First-principles data

Al$_{8}$SbAs$_{7}$ (F$\bar{4}$3m), H$_\text{i}$, ordered alloy by HSE -> distance from the H atom to its nearest neighbour, As (charge +1) 1.57 Å, distance from the H atom to its nearest neighbour, Al (charge -1) 1.88 Å